formula & space group & system & theory & lowest optical phonon at the zone centre (negative if imaginary) [cm⁻¹] \\
\hline
BAlAsSb & Pmm2 & - & PET-OMat-S (machine-learned potential) & 96.95 \\
Ta3MoVC5 & R3m & - & PET-OMAD-S (machine-learned potential) & 78.70 \\
InGaPSb & P3m1 & - & DFT (LDA) & 43.36 \\
Al2PSb & R3m & -1.6% biaxial strain in the (11-20) plane & DFT-PBEsol & 63.12 \\